Simulation summary

At the rev-vdW-DF2 level, an adsorbed Al(CH3) layer on ZrAl3(110) (D0₂₃ structure, Al-terminated) (1.47 nm² cell) shows a Φ at 0.7 adsorbates per nm² of 4.16 eV, a q_Bader per adsorbate (average, 0.7 nm⁻²) of 0.16 e, a Φ at 4.1 adsorbates per nm² of 4.37 eV, a q_Bader per adsorbate (average, 4.1 nm⁻²) of 0.06 e, a Φ at 5.4 adsorbates per nm² of 4.31 eV and a q_Bader per adsorbate (average, 5.4 nm⁻²) of 0.01 e.

At the r²SCAN level, a free-standing 0.65 nm diameter [0001] nanowire of TaSi2 in P6222 (15 atoms per repeat, as Ta5Si10) (remark: this method missed its lab check on elements' work functions; partly reconstructed from the ideal cut) shows a Φ of 4.47 eV.

At the rev-vdW-DF2 level, an adlayer of OH on Al/Ru-terminated RuAl(110) (1.01 nm² cell) (remark: the surface itself rearranges) shows a Φ at 13.8 adsorbates per nm² of 3.74 eV, a q_Bader per adsorbate (average, 13.8 nm⁻²) of -0.76 e, a Φ at 15.8 adsorbates per nm² of 3.77 eV and a q_Bader per adsorbate (average, 15.8 nm⁻²) of -0.78 e.

At the r²SCAN+rVV10 level, one Pb adatom on unsupported graphene with a divacancy whose 4 edge carbons are replaced in alternation by N and O (where it lands, in a periodic sheet of 70 atoms) shows a WF, atom side of 3.39 eV.

According to rev-vdW-DF2, NH2-covered Al-terminated NiAl(100) (1.0 nm² cell) (remark: the surface itself rearranges; at best metastable in rev-vdW-DF2) has a Φ at 13.1 adsorbates per nm² of 2.51 eV and a q_Bader per adsorbate (average, 13.1 nm⁻²) of -0.85 e.

According to rev-vdW-DF2//r²SCAN+rVV10, F-covered Au(100) at a coverage of 3.0 F atoms/nm², starting from the clean surface (1.34 nm² cell) (remark: r2SCAN+rVV10 missed its lab check on level shifts) has an electron work function of 6.27 eV and a Φ(modified) − Φ(unmodified) of 0.97 eV.

At the PBEsol on rescaled r²SCAN geometries level, a free-standing 0.97 nm diameter [110] nanowire of OsSi in Pm-3m (24 atoms per repeat, as Os12Si12) (remark: this method missed its lab check on elements' work functions) shows a Φ of 4.61 eV.

At the RPBE on rescaled r²SCAN geometries level, an unsupported 1.76-nm-thick nanosheet with (0001) faces, made of NbSi2 in P6222, #180 (8 atomic layers) (remark: this method missed its lab check on elements' work functions) shows a Φ of 3.92 eV.

At the r²SCAN+rVV10 level, H-covered Nb(110) at a coverage of 4.3 H atoms/nm², starting from the clean surface (0.92 nm² cell) (remark: this method missed its lab check on level shifts) shows an electron work function of 4.55 eV and a Φ(modified) − Φ(unmodified) of -0.14 eV.

At the PBEsol on rescaled r²SCAN geometries level, an unsupported 0.65-nm-thick nanosheet with (0001) faces, made of Os in P63/mmc, #194 (3 atomic layers, with 7.7 N atoms/nm² adsorbed in an ordered layer on the top face) (remark: this method missed its lab check on elements' work functions) shows an electron work function W, mean of the top and bottom sides of 5.73 eV.

According to rev-vdW-DF2, an adlayer of atomic Ni on Al-terminated Ni2Al3(10-11) (1.21 nm² cell) has a Φ at 8.3 adsorbates per nm² of 4.67 eV, a q_Bader per adsorbate (average, 8.3 nm⁻²) of -1.24 e, a Φ at 10.8 adsorbates per nm² of 4.78 eV, a q_Bader per adsorbate (average, 10.8 nm⁻²) of -1.10 e, a Φ at 12.4 adsorbates per nm² of 4.84 eV and a q_Bader per adsorbate (average, 12.4 nm⁻²) of -1.05 e.

According to rev-vdW-DF2//r²SCAN+rVV10, Br-covered Rh(111) at a coverage of 12.1 Br atoms/nm², starting from the clean surface (0.75 nm² cell) (remark: a rebuilt layer, which a real surface needn't reach; r2SCAN+rVV10 missed its lab check on level shifts; r2SCAN+rVV10's magnetism here may be an artefact) has an electron work function of 6.49 eV and a Φ(modified) − Φ(unmodified) of 1.05 eV.